monoclinic Ag₂GaS₃ (space group Cc, No. 9) by LDA → density of states within about 0.4 eV of the Fermi level 0.509 states/eV per atom
PtSeTe (space group P-3m1), neutral Pt vacancy (next to 6 Te), 36-atom cell by N12 → density of states within about 0.4 eV of the Fermi level 0.422 states/eV per atom
tetragonal TaWIr₆ (space group P4/mmm, No. 123), neutral Ir-site vacancy (VIr) (site 2 of 2), 32-atom cell by HISS → density of states within about 0.4 eV of the Fermi level 0.260 states/eV per atom
rhombohedral V₇Mo (space group R3̄m, No. 166) by HSE12 (remark: doubtful: it relaxed to a cell whose proportions differ from the given one's by over 8%) → density of states within about 0.4 eV of the Fermi level 0.825 states/eV per atom
Ca2RhAgN (space group P4/mmm) by BEEF-vdW → density of states within about 0.4 eV of the Fermi level 0.402 states/eV per atom, shear modulus (Hill average) 37.21 GPa, Young's modulus (Hill average) 94.24 GPa, elastic constant C11 103.5 GPa, elastic constant C12 19.59 GPa, elastic constant C13 41.04 GPa
trigonal ordered Hf₀.₂Zr₀.₈Se₁.₄Te₀.₆ (space group P3m1, No. 156), P replacing Se (PSe) (site 7 of 7), 1 in 21 by HSE06+D3(BJ) → density of states within about 0.4 eV of the Fermi level 0.138 states/eV per atom
orthorhombic SrAuIn (space group Pnma, No. 62) by HSE → density of states within about 0.4 eV of the Fermi level 0.395 states/eV per atom
rhombohedral SrNi₄O₈ (space group R3̄m, No. 166), Si replacing Ni (SiNi) (site 1 of 2), 1 in 8 by GGA-PBEsol → density of states within about 0.4 eV of the Fermi level 0.526 states/eV per atom, spin polarisation near the Fermi level 51.65 %, net spin moment of the cell 3.91 μB, largest spin moment on one atom 0.972 μB
face-centered cubic Pt, substitutional Ir atom (IrPt), 1 in 27 by GGA-PBEsol → density of states within about 0.4 eV of the Fermi level 1.505 states/eV per atom
orthorhombic VWGeSi₃ (space group Amm2, No. 38), Fe replacing W (Fe_W), 1 in 6 by r²SCAN-L → density of states within about 0.4 eV of the Fermi level 0.339 states/eV per atom
tetragonal Ca₂RhAu₃Ga₄ (space group P4̄m2, No. 115) by BEEF-vdW → density of states within about 0.4 eV of the Fermi level 0.430 states/eV per atom
orthorhombic SrCaAuAl (space group Amm2, No. 38) by HISS → density of states within about 0.4 eV of the Fermi level 0.619 states/eV per atom